Calculated properties

r2SCAN meta-GGA run on B2O3 in Aea2, no spin finished: density = 3.15 g/cm³, E_coh = 6.70 eV atom⁻¹; vs observed: B2O3 (amorphous): density = 1.844 g/cm³ (298 K, glass, 18-25 C); B2O3 (phase not stated): cohesive energy = 3145.7 kJ/mol (298 K, standard enthalpy of atomisation)
r2SCAN meta-GGA run on LaSnSbP in P4/nmm, tetragonal finished: density = 5.67 g/cm³, decomposition energy (negative if stable) = 99 meV atom⁻¹, E_coh = 4.10 eV atom⁻¹, total density of states (TDOS) at EF = 0.21 per eV per atom
r2SCAN+rVV10 run on PbYCl₅ in C2/c, monoclinic finished: density = 3.59 g/cm³, decomposition energy (negative if stable) = 90 meV atom⁻¹, E_coh = 4.08 eV atom⁻¹
r2SCAN meta-GGA run on CuNbO3F in P-1 finished: density = 4.95 g/cm³, E_coh = 5.58 eV atom⁻¹
r2SCAN meta-GGA run on TiTc in Pm-3m, cubic finished: density = 8.20 g/cm³, decomposition energy (negative if stable) = -48 meV atom⁻¹, E_coh = 6.00 eV atom⁻¹, total density of states (TDOS) at EF = 0.79 per eV per atom
r2SCAN+D4 run on SiHF₃ in R3m, rhombohedral finished: density = 1.97 g/cm³, decomposition energy (negative if stable) = -5 meV atom⁻¹
GGA-PBE run on La₂Y₄O₉ in C2/m, monoclinic finished: density = 5.71 g/cm³, decomposition energy (negative if stable) = 64 meV atom⁻¹, E_coh = 7.02 eV atom⁻¹
r2SCAN meta-GGA run on BeGaAsTe in Pca2₁, orthorhombic finished: density = 5.15 g/cm³, decomposition energy (negative if stable) = 19 meV atom⁻¹, E_coh = 3.38 eV atom⁻¹